Simulation summary

* AlB2-type ZrB₂, Ga_{Zr} center, 1 in 8: r²SCAN+SOC DOS within ~0.4 eV of EF 0.099 states/eV per atom
* Ba₄PI₅ (P-1), Te_{I} center (site 3 of 3), 1 in 15: r2SCAN meta-GGA total magnetization of the cell 1 μ_B